First-principles data

formula, symmetry, system, theory, remark, defect formation energy [eV]
Ni₂AgCuAl₆, "P3m1, trigonal", "neutral missing Al atom (v_Al) (next to 1 Ag, 6 Al and 4 Ni), 40-atom cell, from the pure elements", PET-OMat-S (machine-learned potential), -, 2.04
Na₂Nb₂Se₃S, "P3m1, trigonal", "neutral missing Na atom (v_Na) (next to 3 S and 3 Se), 32-atom cell, from the pure elements", HSE06, doubtful: it includes the strain energy of another functional's geometry, 1.34
HfPdCu, "P4/nmm, tetragonal", "neutral Pd-on-Hf antisite defect (Pd_Hf), 24-atom cell, from the pure elements", r2SCAN, -, 1.81
RuRhGa₂, "P4/mmm, tetragonal", "neutral missing Rh atom (v_Rh), 32-atom cell, from the pure elements", PBEsol, -, 1.53
Ba4ZnAl, P4/mmm, "neutral Al interstitial, 24-atom cell, from the pure elements", HSE06, doubtful: it includes the strain energy of another functional's geometry, 0.48
SnMoTe₄, "P-6m2, hexagonal", "neutral missing Te atom (v_Te) (next to 3 Mo), 24-atom cell, from the pure elements", PET-OMAD-S (machine-learned potential), doubtful: it includes the strain energy of another functional's geometry, 3.09
InGaAl₂N₄, "P3m1, trigonal", "neutral Al-on-Ga antisite defect (Al_Ga) (site 1 of 2), 48-atom cell, from the pure elements", HSE06, doubtful: it includes the strain energy of another functional's geometry, -1.82
UPdSn, P63/mmc, "neutral Pd vacancy, 36-atom cell, from the pure elements", PBEsol, -, 1.86
Sc4IrAl3, Pmmm, "neutral Al vacancy (next to 4 Al, 2 Ir and 8 Sc), 32-atom cell, from the pure elements", PBEsol, -, 1.38
AgCu₃In, "P-1, triclinic", "neutral In-on-Cu antisite defect (In_Cu) (site 4 of 4), 30-atom cell, from the pure elements", MACE-MPA-0 (machine-learned potential), -, 0.31
In₃AsSb₂, "P1, triclinic", "neutral Sb-on-In antisite defect (Sb_In) (next to 3 As, 2 In and 1 Sb), 36-atom cell, from the pure elements", HSE06, doubtful: it includes the strain energy of another functional's geometry, 0.37
Zr₂Cu₂Si₂AsP, "P4mm, tetragonal", "neutral missing As atom (v_As), 32-atom cell, from the pure elements", r²SCAN+SOC, doubtful: it includes the strain energy of another functional's geometry, 2.45